Computed values

crystal, symmetry, case, theory, result
ordered AlAs0.25P0.75, "P3m1, no. 156", -, DFT (LDA), hole conductivity effective mass (directional harmonic mean) 0.366 mₑ; VRH shear modulus G 45.94 GPa; Young's modulus E in the Hill approximation 116.7 GPa; elastic stiffness constant C11 152.7 GPa; elastic stiffness constant C12 57.62 GPa
Ga1 Ge2 Ni1 Sr1, "I4mm, no. 107", in the unit cell of SrNiSnGe2, DFT (r2SCAN), ρ(300 K) 26 uOhm cm